DFT results

According to r2SCAN, Ag1 Cr2 O8 Sc1 (I-4m2, tetragonal) (under 12 GPa) has a directional harmonic mean hole mass ⟨1/mh*⟩⁻¹ of 1.732 m_e.

According to TASK, Ag2HgSiS2Te2 (C2) has a directional harmonic mean hole mass ⟨1/mh*⟩⁻¹ of 0.853 m_e.

According to LDA, O11 Sc2 Si4 (P-1, triclinic) (under 3 GPa) (remark: doubtful) has a directional harmonic mean hole mass ⟨1/mh*⟩⁻¹ of 3.323 m_e.

According to WC, Ga2Al3As4Sb (Imm2) has a directional harmonic mean hole mass ⟨1/mh*⟩⁻¹ of 0.162 m_e.

According to rev-vdW-DF2, SrBi2O4 (C2/m) (at 2 GPa) (remark: doubtful) has a directional harmonic mean hole mass ⟨1/mh*⟩⁻¹ of 1.694 m_e.

At the GLLB-SC level, Li2HgGeS2Se2 (Fmm2) (+2% biaxial strain in the (001) plane) (remark: doubtful) shows a directional harmonic mean hole mass ⟨1/mh*⟩⁻¹ of 0.672 m_e.

According to mBJ, Al2 As5 B1 Ga1 In1 (Cm, monoclinic) has a directional harmonic mean hole mass ⟨1/mh*⟩⁻¹ of 0.387 m_e.

At the r²SCAN+D3(BJ) level, selenious anhydride (Cc, monoclinic) shows a directional harmonic mean hole mass ⟨1/mh*⟩⁻¹ of 2.621 m_e.

According to LDA, wurtzite zinc monoselenide has a directional harmonic mean hole mass ⟨1/mh*⟩⁻¹ of 0.250 m_e. Experiment gives ZnSe (F-43m) a hole mass of 0.6 m_e (density-of-states).

At the LDA (VWN) level, antimonyl bromide (P4/nmm, tetragonal) shows a directional harmonic mean hole mass ⟨1/mh*⟩⁻¹ of 0.790 m_e.

At the optB88-vdW level, RbAlSe2O8 (P-3m1) (at 4 GPa) (remark: doubtful) shows a directional harmonic mean hole mass ⟨1/mh*⟩⁻¹ of 2.670 m_e.

At the PBEsol level, caesium cyanide (Pmmn, orthorhombic) (remark: doubtful) shows a directional harmonic mean hole mass ⟨1/mh*⟩⁻¹ of 1.984 m_e.

According to PBEsol, Ag2 Cd2 La1 P4 Sc1 (P3m1, trigonal) has a directional harmonic mean hole mass ⟨1/mh*⟩⁻¹ of 0.176 m_e.

According to PBEsol, O1 Se1 Ti1 (P31, trigonal) (in the unit cell of GeSeO) has a directional harmonic mean hole mass ⟨1/mh*⟩⁻¹ of 0.945 m_e, an elastic stiffness coefficient c11 of -10.87 GPa, an elastic stiffness coefficient c12 of -6.21 GPa, an elastic stiffness coefficient c13 of -16.90 GPa and an elastic stiffness coefficient c33 of 22.20 GPa.

At the PBEsol level, NaAg2AlCl6 (R3) (+0.8% biaxial strain in the (10-10) plane) (remark: doubtful) shows a directional harmonic mean hole mass ⟨1/mh*⟩⁻¹ of 4.195 m_e.

According to LDA, K2PdF3Cl (Amm2) (remark: doubtful) has a directional harmonic mean hole mass ⟨1/mh*⟩⁻¹ of 1.342 m_e.

At the WC level, Mg1 O4 Sn1 Zn1 (Cm, monoclinic) shows a directional harmonic mean hole mass ⟨1/mh*⟩⁻¹ of 1.808 m_e.

At the PBEsol level, Bi3 Nb1 O7 (C2221, orthorhombic) (biaxial ε∥ = +2.4%, (010) plane) shows a directional harmonic mean hole mass ⟨1/mh*⟩⁻¹ of 1.952 m_e, a total energy per atom referenced to zero strain of 10.24 meV per atom and an average in-plane stress (σxx + σyy)/2 (tensile > 0) of 4.791 GPa.

At the HLE17 level, Cl6 Na3 Sc1 (R3, rhombohedral) (in the unit cell of Na3LuCl6) (remark: doubtful) shows a directional harmonic mean hole mass ⟨1/mh*⟩⁻¹ of 7.980 m_e.

According to r²SCAN+rVV10, Br2 Cu1 Fe1 I2 (P1, triclinic) (biaxial ε∥ = +2%, (001) plane) (remark: doubtful) has a directional harmonic mean hole mass ⟨1/mh*⟩⁻¹ of 1.885 m_e.

According to PBEsol, Ag1 Na1 S1 (Cmme, orthorhombic) has a directional harmonic mean hole mass ⟨1/mh*⟩⁻¹ of 0.811 m_e.

According to SCAN, O10 Sr4 Zr3 (I4/mmm, tetragonal) ([100] axis strained uniaxially by +2%) has a directional harmonic mean hole mass ⟨1/mh*⟩⁻¹ of 1.457 m_e.

According to r2SCAN, LaAsO4 (I41/amd) (on the lattice of LaVO4) (remark: doubtful) has a directional harmonic mean hole mass ⟨1/mh*⟩⁻¹ of 4.037 m_e.

At the LDA level, BaRhO6I (P312) (at 5 GPa) shows a directional harmonic mean hole mass ⟨1/mh*⟩⁻¹ of 4.000 m_e.

At the PBEsol level, Al4 Ga1 N5 (I4/m, tetragonal) ([100] axis strained uniaxially by -1.5%) shows a directional harmonic mean hole mass ⟨1/mh*⟩⁻¹ of 0.606 m_e, a total energy per atom referenced to zero strain of 2.427 meV per atom and a uniaxial stress (+ tensile, − compressive) of -6.100 GPa.

At the mBJ level, Ba1 O6 Sr1 Zr2 (Amm2, orthorhombic) (biaxial ε∥ = +2%, (100) plane) (remark: doubtful: the result may have an error that comes from the set-up or the analysis) shows a directional harmonic mean hole mass ⟨1/mh*⟩⁻¹ of 1.696 m_e.

According to PBEsol, Al3 As8 Ga5 (R3m, rhombohedral) (ε = +1% along [11-20], all other strain components zero) has a directional harmonic mean hole mass ⟨1/mh*⟩⁻¹ of 0.129 m_e, a total energy per atom referenced to zero strain of 0.850 meV per atom and a uniaxial stress (+ tensile, − compressive) of 1.306 GPa.

At the r²SCAN+D3(BJ) level, Xe (Im-3m) (at 2 GPa) (remark: doubtful) shows a directional harmonic mean hole mass ⟨1/mh*⟩⁻¹ of 0.987 m_e.

At the r2SCAN level, Nb1 O6 Sc1 Sr2 (I4/m, tetragonal) (remark: doubtful) shows a directional harmonic mean hole mass ⟨1/mh*⟩⁻¹ of 2.086 m_e.

At the PBEsol level, Cd4 Mg3 S2 Te6 Zn1 (Cm, monoclinic) (sheared by +3% between the [010] and [100] axes) shows a directional harmonic mean hole mass ⟨1/mh*⟩⁻¹ of 0.292 m_e, a total energy per atom referenced to zero strain of 1.018 meV per atom and a shear stress of 0.360 GPa.

At the HSE06 level, Ba3WO6 (Fm-3m) (remark: doubtful) shows a directional harmonic mean hole mass ⟨1/mh*⟩⁻¹ of 2.463 m_e.

According to PBEsol, O3-sodium cobalt oxide (R-3m, rhombohedral) has a directional harmonic mean hole mass ⟨1/mh*⟩⁻¹ of 4.245 m_e.